## TiO2 in Pmmn
HSE06 results
calculated band gap: 4.66 eV
observed: TiO2 (phase not stated): band gap = 3.0 eV (298 K)

## Ga13SbAs7P7 in R3
HSE06 results
calculated band gap: 0.64 eV

## KInO2 in P63/mmc
HSE06 results
calculated band gap: 3.72 eV

## Si5C5H2 in P-3m1
DD-r2SCANH results
calculated band gap: 3.39 eV